Computed values

Sc2NbVO8 in I-4m2 by hybrid DFT (HSE06) => formation energy -3.1 eV per atom
orthorhombic W4IrPtNi2Al8 in No. 42 by LAK (remark: doubtful: it includes the strain energy of another functional's geometry) => formation energy -0.3 eV per atom
orthorhombic MoGa in No. 62 by DFT (r2SCAN) => formation energy 0.1 eV per atom
tetragonal AuInF5 in No. 85 by r²SCAN-L (remark: doubtful: it includes the strain energy of another functional's geometry) => formation energy -1.7 eV per atom
monoclinic C18H12N2S2 in No. 5 by r²SCAN+D3(BJ) => formation energy 0.0 eV per atom
tetragonal Sc4AsSe3 in No. 139 by SevenNet-0 (machine-learned potential) => formation energy -1.6 eV per atom
K3Rb3H4Cl2 in C2 by PET-MAD-S 1.6 (machine-learned potential) => formation energy -0.9 eV per atom
orthorhombic AlBiSe in No. 36 by rSCAN (remark: doubtful: it includes the strain energy of another functional's geometry) => formation energy -0.5 eV per atom